Compound & Symmetry & Method & Remark & Complexity factor of the holes in HSE06 & Hole mass in HSE06, in the lightest direction [mₑ] & Hole mass in HSE06, in the heaviest direction [mₑ] & Least vertical distance from the holes' band to the next, near its edge, in HSE06 [eV] & Assured complexity factor of the holes in HSE06 & Assured density-of-states mass of the holes in HSE06 [mₑ] \\
\hline
tetragonal DyCuOSe & P4/nmm, #129 & DFT-HSE06 & without spin-orbit coupling & 5.6 & 0.53 & 2.25 & 0.00 & 5.6 & 2.23 \\
tetragonal HoAgTe2 & P-421m, #113 & DFT-HSE06 & without spin-orbit coupling & 1.0 & 0.34 & 0.45 & 0.16 & 1.0 & 0.39 \\
tetragonal CdIn2GeN4 & I-42m, #121 & DFT-HSE06 & - & 1.6 & 0.53 & 1.15 & 0.10 & 1.6 & 1.10 \\
trigonal Mg2ZnAs2 & P3m1, #156 & DFT-HSE06 & - & 1.3 & 0.19 & 1.24 & 0.02 & 1.3 & 0.53 \\
CuIn2AsS2 & I-4m2 & DFT-HSE06 & - & 1.7 & 0.81 & 0.92 & 0.04 & 1.7 & 1.23 \\
Ga4SnSb2Te & I-42m & DFT-HSE06 & - & 1.8 & 0.31 & 0.32 & 0.00 & 1.8 & 0.46 \\
orthorhombic CuTaS3 & Pnma, #62 & DFT-HSE06 & - & 3.9 & 0.63 & 6.77 & 0.00 & 3.9 & 2.83 \\
orthorhombic TlCuHfSe3 & Cmcm, #63 & DFT-HSE06 & - & 3.6 & 0.22 & 40.25 & 0.24 & 3.2 & 1.01 \\